Simulation summary

[HSE06] C22H16Cl4CuS18 in P-1: theoretical minimum direct energy gap = 0.83 eV
[HSE06] PaGeSe₃ in Pmc2₁: theoretical minimum direct energy gap = 0.59 eV
[HSE06] Tl₂PtBr₂Cl₄ in I4/mmm: theoretical minimum direct energy gap = 2.23 eV, bandgap calculated with spin–orbit coupling (SOC) = 2.07 eV, theoretical smallest direct gap including spin–orbit coupling (SOC) = 2.23 eV
[HSE06] Ba₂TmSbO₆ in Fm3̄m (remark: 4f levels left out): theoretical minimum direct energy gap = 5.53 eV, bandgap calculated with spin–orbit coupling (SOC) = 5.52 eV, theoretical smallest direct gap including spin–orbit coupling (SOC) = 5.52 eV